Calculated properties

La3Cr2N6(101) slab (space group I4/mmm, no. 139), thickness t = 3.7 Å | HISS (remark: doubtful) | largest spin moment on one atom 1.667 μB
Ti2Pt3Cu3 (space group R32, no. 155) | r2SCAN+rVV10 | density of states within about 0.2 eV of the Fermi level 0.398 states/eV per atom
Pd5AuAg2 (space group Pbam, no. 55), neutral vacancy on the silver sublattice (V(Ag)), 32-atom supercell, elemental reference states | SevenNet-l3i5 (machine-learned potential) | formation energy 1.32 eV
Nb (space group Im-3m) | PBEsol | density of states within about 0.4 eV of the Fermi level 1.438 states/eV per atom
La4PdNi (space group P4/mcc) | WC | density of states within about 0.4 eV of the Fermi level 1.150 states/eV per atom
rutile MoO2(110) slab (space group P4_2/mnm, no. 136), thickness t = 6.9 Å | SCAN+rVV10 (remark: doubtful: it includes the strain energy of another functional's geometry) | surface energy 1.54 J/m2
TaMnCo2(110) slab (space group Fm-3m, no. 225), thickness t = 8.3 Å | r2SCAN+rVV10 | surface energy 3.10 J/m2
Hf4Zr2C3N3 (space group Pmm2, no. 25), neutral vacancy on the zirconium sublattice (V(Zr)) (site 2 of 2), 24-atom supercell, elemental reference states | r2SCAN | formation energy 4.51 eV